Within PBE, InGaAlAs3 (space group Cm) is found to have a calculated min. direct gap of 0.331 eV.